First-principles data

r²SCAN predicts that Ca2FeTaO6 in R3 (element: Fe) has a range of ⁵⁷Fe Mössbauer isomer shifts across sites of 0.00 mm/s and a QS of ⁵⁷Fe of 0.21 mm/s.